Mo/o-Hf₀.₅Zr₀.₅O₂/Mo stack in short circuit ((001)-oriented Pca2_1 film, (111)-oriented metal), 8 cation planes thick, ordered alloy, bcc Mo strained to fit the film, abrupt single-domain model, polarization counted from cubic fluorite; PBEsol on r2SCAN+rVV10 geometries (remark: the same calculation in r2SCAN+rVV10 missed its lab check; the electrode is strained by up to 6.3%; an electrode reconstructed; includes any change in the interface's bonding); change in the interfacial barrier EC − EF on ferroelectric switching (P away from minus toward the electrode) -0.71 eV